| crystal | space group | case | theory | lattice constant a [Å] | lattice constant b [Å] | lattice constant c [Å] | mean distance from the doped site to its 9 nearest neighbours [Å] | change in volume per atom [%] |
|---|---|---|---|---|---|---|---|---|
| orthorhombic PtHfGe | Pnma, #62 | silicon incorporated on the germanium sublattice, substitution level 1/8 | r²SCAN | 6.615 | 3.948 | 7.645 | 2.648 | -0.526 |